formula & symmetry & system & functional & result \\
\hline
C1 P1 Zr3 & Cmcm & - & r²SCAN & energy of formation -1.21 eV per atom \\
Hf4 N5 Sc1 & R$\bar{3}$m & neutral vacant nitrogen site (site 2 of 3), relative to the pure elements, supercell of 30 atoms & PET-MAD-S 1.6 (machine-learned potential) & defect formation energy 3.42 eV \\